DFT results

formula; symmetry; system; functional; result
trigonal Pt3TeSe5; P3m1; +0.8% (0001) biaxial strain; r²SCAN+D3(BJ); "ΔE vs. the undeformed cell 1.521 meV per atom; half-trace of the in-plane stress tensor (compression negative) 1.287 GPa"
TlGaPAs; Pmm2; -0.75% biaxial strain in the (001) plane; PBE; "ΔE vs. the undeformed cell 0.791 meV per atom; half-trace of the in-plane stress tensor (compression negative) -0.645 GPa"
rhombohedral Ta2NbN3; R32; -0.8% (10-10) biaxial strain; SevenNet-l3i5 (machine-learned potential); "ΔE vs. the undeformed cell 3.082 meV per atom; half-trace of the in-plane stress tensor (compression negative) -5.628 GPa"
t-Te; -; uniaxially strained by +1% along [1-100]; PBE+D3; "ΔE vs. the undeformed cell 0.300 meV per atom; stress along the uniaxial loading direction (positive for tension) 0.224 GPa"
orthorhombic In3Ga2P3As2; Imm2; +1% (001) biaxial strain; SevenNet-l3i5 (machine-learned potential); "ΔE vs. the undeformed cell 1.593 meV per atom; half-trace of the in-plane stress tensor (compression negative) 1.006 GPa"
Li2TaNbO6; R-3; -1.5% biaxial strain in the (11-20) plane; PET-MAD-S 1.6 (machine-learned potential); "ΔE vs. the undeformed cell 5.013 meV per atom; half-trace of the in-plane stress tensor (compression negative) -5.175 GPa"
SnSe; -; sheet, +2% biaxial strain in its plane; PBE; "ΔE vs. the undeformed cell 5.320 meV per atom; mean in-plane stress (σ_xx + σ_yy)/2 (negative in compression) 0.851 N/m; hole conductivity effective mass (directional harmonic mean) 0.203 mₑ"
tetragonal BaTiO3; I4/m; -1% (001) biaxial strain; PET-OMat-S (machine-learned potential); "ΔE vs. the undeformed cell 1.035 meV per atom; half-trace of the in-plane stress tensor (compression negative) -1.026 GPa"